First-principles data

When a neutral Sn-site vacancy (VSn) (site 2 of 3) in Ni2InSn in Pmm2 (relative to the pure elements, supercell of 24 atoms) is calculated with hybrid DFT (HSE06) (remark: doubtful: it includes the strain energy of another functional's geometry), the energy of formation is 2.9 eV.
We ran LAK on MgYCoCu3 in R3m (remark: doubtful: it includes the strain energy of another functional's geometry) and found that its formation energy per atom is 0.0 eV per atom.